First-principles data

| formula | symmetry | system | functional | remark | electron work function [eV] |
|---|---|---|---|---|---|
| Ti5Co4Cu | P4/mmm | (110) surface, 8.3 Å film | DFT-r2SCAN | doubtful | 4.08 |
| Pd4Au3Sn | No. 139 | (100) face, 4.2 Å film | r²SCAN+D3(BJ) | - | 4.91 |
| Hf3Mn2Fe | P4/mmm | (101) surface, 11.8 Å film | DFT-PBEsol | - | 3.40 |
| SrLaAg2Ge2 | No. 164 | (11-20) face, 4.5 Å film | DFT-HSE06 | - | 3.22 |
| Rh2Co3Ni | No. 156 | (11-20) face, 6.4 Å film | DFT-PBEsol | - | 4.59 |
| Rh2Si | No. 62 | (100) face, 10.7 Å film | DFT (LDA) | - | 4.78 |
| Zr3TaN2 | No. 63 | (100) face, 11.4 Å film | DFT-HSE06 | - | 3.32 |
| Pt5Au | P4/mmm | (110) surface, 5.9 Å film | DFT-PBEsol | - | 5.74 |
| TaPt2 | No. 139 | (001) face, 16.8 Å film | DFT-PBEsol | - | 5.43 |
| D024 ZrPd3 | - | (0001) face, 20.7 Å film | DFT-r2SCAN | - | 4.58 |
| Au3Al2 | No. 62 | (100) face, 11.9 Å film | DFT-HSE06 | doubtful | 4.38 |
| SrZn2In | No. 160 | (11-20) face, 4.4 Å film | rev-vdW-DF2 | - | 3.76 |
| In4PAs3 | R-3m | (11-20) surface, 9.9 Å film | DFT-HSE06 | - | 4.77 |
| HfIr2Zn | Fm-3m | (110) surface, 6.6 Å film | vdW-DF3-opt2 | - | 4.80 |
| Ta5Ru | C2/m | (110) surface, 9.2 Å film | DFT-PBEsol | - | 3.87 |
| Pt8Ag | No. 162 | (10-10) face, 8.3 Å film | DFT-HSE06 | - | 5.36 |